First-principles data

Crystal; Space group; System; Theory; Remark; Theoretical bandgap [eV]
Al3PAs2; I4/mmm; -; HSE06 hybrid DFT; -; 0.00
HgLiBr3; C2/m; -; sX-LDA; -; 2.72
Si3Ge2Sn; P3m1; -; r2SCAN meta-GGA; doubtful: the gap is so narrow that the bands may be crossed or inverted; 0.08
PdF4; Fdd2; (001) in-plane biaxial strain of +0.8%; HISS; -; 3.96
V3Ta2HfN6; P-6m2; -; DFT (PBEsol); -; 0.00
VPtGa; P63/mmc; -; MS0; "not the ground state; doubtful"; 0.00
Al2SrC2; P-3m1; (0001) in-plane biaxial strain of -1%; LAK; -; 0.82
C2F6S; P21/m; 4 GPa; HSE06+D3(BJ); -; 6.86